Simulation summary

compound & symmetry & case & functional & remark & result \\
\hline
La3CrAlS7 & P63 & neutral S vacancy (site 2 of 3), 24-atom cell & r2SCAN+rVV10 & - & calculated largest energy gap near the Fermi level 0.221 eV; calculated HOMO-LUMO gap 0.000 eV \\
Mn2B & I4/mcm & Mg substituting for Mn, 1 in 16 & r2SCAN & doubtful: the cells may be in different spin or electronic states, so their differences needn't come from the stated change & substitution energy E_sub -1.72 eV \\